We ran PBEsol on a Ti4Fe5Ga(101) slab in P4/mmm (5.7 Å film) and found that its surface energy is 3.01 J/m2.
When a TiNb2Mn3(110) slab in P4/mmm (4.2 Å film) is calculated with PET-OMat-S (machine-learned potential), the surface energy is 2.18 J/m2.
When the (100) surface of InMnF3 in C2/m (10.8 Å film) is calculated with r²SCAN+rVV10 (remark: not the ground state; doubtful: it includes the strain energy of another functional's geometry), the surface energy is 0.33 J/m2.
When a RuIr3(111) slab in Pm-3m (6.6 Å film) is calculated with LDA (remark: doubtful: it includes the strain energy of another functional's geometry), the surface energy is 3.27 J/m2.
We ran MS1 on an In2GaNSb2(11-20) slab in P3m1 (10.3 Å film) (remark: doubtful: it includes the strain energy of another functional's geometry) and found that its surface energy is 0.15 J/m2.
When a MgZnSe2(100) slab in Pmn21 (6.1 Å film) is calculated with r²SCAN+D3(BJ) (remark: doubtful: it includes the strain energy of another functional's geometry), the surface energy is 0.62 J/m2.
When a Ti2CrAg(110) slab in P4/mmm (8.5 Å film) is calculated with LDA (remark: doubtful: it includes the strain energy of another functional's geometry), the surface energy is 2.12 J/m2.
When a ZrFeSb(10-10) slab in P63mc (11.2 Å film) is calculated with PBEsol, the surface energy is 1.84 J/m2.